| Formula | Case | Theory | Remark | Result |
|---|---|---|---|---|
| the gas-phase reaction Ir(C5Me5)(cod) → Ir(cod) + C5Me5 | cod: 1,5-cyclooctadiene | ωB97M-V//PBE0-D3(BJ) | not checked against measurements | bond strength as the dissociation enthalpy at T = 298 K 485.6 kJ/mol; free energy change ΔG for the reaction at 298 K, 1 bar 415 kJ/mol; free energy change ΔG for the reaction at 500 K, 1 bar 368 kJ/mol; free energy change ΔG for the reaction at 700 K, 1 bar 320 kJ/mol |
| gas-phase reaction ZnMe(NEtMe) → ZnMe + NEtMe | - | CCSD(T)//PBE0-D3(BJ) | not checked against measurements | bond strength as the dissociation enthalpy at T = 298 K 315.2 kJ/mol |
| gas-phase reaction SbCl2Br → SbCl2 + Br | - | PBE0-D3(BJ) | - | bond strength as the dissociation enthalpy at T = 298 K 274.5 kJ/mol; reaction entropy at 298 K and 1 bar 127 J/(mol K) |
| gas-phase reaction LiBr → Li + Br | - | ωB97M-V//PBE0-D3(BJ) | not checked against measurements | bond strength as the dissociation enthalpy at T = 298 K 406.1 kJ/mol; free energy change ΔG for the reaction at 298 K, 1 bar 379 kJ/mol; free energy change ΔG for the reaction at 500 K, 1 bar 361 kJ/mol; free energy change ΔG for the reaction at 700 K, 1 bar 342 kJ/mol |
| gas-phase reaction Ir(acac)(CO)2 → Ir(acac)(CO) + CO | acac: acetylacetonato | ωB97M(2)//PBE0-D3(BJ) | not checked against measurements | bond strength as the dissociation enthalpy at T = 298 K 292.5 kJ/mol |
| gas-phase reaction Ir(iPr-amd)(CO)2 → Ir(iPr-amd)(CO) + CO | iPr-amd: N,N'-diisopropylacetamidinato | ωB97M(2)//PBE0-D3(BJ) | not checked against measurements | bond strength as the dissociation enthalpy at T = 298 K 283.6 kJ/mol |
| gas-phase reaction ReO3Me → ReO2Me + O | - | ωB97M-V//PBE0-D3(BJ) | not checked against measurements; a ground state's spin is unsure | bond strength as the dissociation enthalpy at T = 298 K 615.5 kJ/mol; free energy change ΔG for the reaction at 298 K, 1 bar 569 kJ/mol; free energy change ΔG for the reaction at 500 K, 1 bar 538 kJ/mol; free energy change ΔG for the reaction at 700 K, 1 bar 506 kJ/mol |
| gas-phase reaction SiMe(NMe2)3 → SiMe(NMe2)2 + NMe2 | - | PBE0-D3(BJ) | not checked against measurements | bond strength as the dissociation enthalpy at T = 298 K 385.3 kJ/mol; reaction entropy at 298 K and 1 bar 208 J/(mol K) |
| gas-phase reaction Se(SiH3)2 → Se(SiH3) + SiH3 | - | ωB97M-V//PBE0-D3(BJ) | - | bond strength as the dissociation enthalpy at T = 298 K 317.7 kJ/mol; free energy change ΔG for the reaction at 298 K, 1 bar 273 kJ/mol; free energy change ΔG for the reaction at 500 K, 1 bar 241 kJ/mol; free energy change ΔG for the reaction at 700 K, 1 bar 209 kJ/mol |
| the gas-phase reaction WO2H2 → WO2H + H | - | PBE0-D3(BJ) | not checked against measurements | bond strength as the dissociation enthalpy at T = 298 K 327.4 kJ/mol; reaction entropy at 298 K and 1 bar 123 J/(mol K) |
| the gas-phase reaction Hf(OMe)4(OMe2) → Hf(OMe)4 + Me2O | - | ωB97M(2)//PBE0-D3(BJ) | not checked against measurements | bond strength as the dissociation enthalpy at T = 298 K 49.7 kJ/mol |
| gas-phase reaction Pt(CO)3(PF3) → Pt(CO)3 + PF3 | - | CCSD(T)//PBE0-D3(BJ) | not checked against measurements | bond strength as the dissociation enthalpy at T = 298 K 74.7 kJ/mol |